A15 Ta3Si [Pm-3n] by SCAN → DOS near EF (about ±0.2 eV) 1.073 states/eV per atom
MnAu3B2C2 [P-6m2] by PBE → DOS near EF (about ±0.2 eV) 0.497 states/eV per atom
PdPtGeSi [Pm] by r2SCAN → DOS near EF (about ±0.2 eV) 0.271 states/eV per atom
MoCrAlC [P63mc] by PBEsol → DOS near EF (about ±0.2 eV) 0.669 states/eV per atom
InGaGe [P63/mmc] by PBE+D3 (remark: doubtful) → DOS near EF (about ±0.2 eV) 0.385 states/eV per atom
SnSi4C [P3m1], +1.6% biaxial strain in (0001), no Poisson relaxation by SCAN → DOS near EF (about ±0.2 eV) 0.143 states/eV per atom
IrRh2 [P-3m1] by PW91 → DOS near EF (about ±0.2 eV) 1.230 states/eV per atom
TaNbO4 [Cmmm], at 20 GPa by WC → DOS near EF (about ±0.2 eV) 0.431 states/eV per atom
ThCr2B6 [Immm] by r2SCAN → DOS near EF (about ±0.2 eV) 0.317 states/eV per atom
HgMnSTe [P4/mmm], at 1.5 GPa by PBE → DOS near EF (about ±0.2 eV) 0.304 states/eV per atom, spin polarization near the Fermi level 37.63 %, largest local spin magnetic moment μ_spin 4.377 μB
C15 Laves phase BaPd2 [Fd-3m] by LDA (remark: doubtful) → DOS near EF (about ±0.2 eV) 0.221 states/eV per atom
CaTaTe3 [P63/mmc], fixed SrTaTe3 cell by PBE → DOS near EF (about ±0.2 eV) 0.473 states/eV per atom
LaRu2As2 [I4/mmm], on the lattice of LaRu2Si2 by WC+SOC → DOS near EF (about ±0.2 eV) 0.478 states/eV per atom
CaZn4Cu [Cmmm], (001)-plane biaxial strain: +1.5% by PBE+D3(BJ) → DOS near EF (about ±0.2 eV) 0.436 states/eV per atom
cubic ZrN by BLYP → DOS near EF (about ±0.2 eV) 0.362 states/eV per atom, ⟨vF⟩ 9.556 10⁵ m/s
Ta3Ti2C5 [I4/mmm] by PBEsol → DOS near EF (about ±0.2 eV) 0.304 states/eV per atom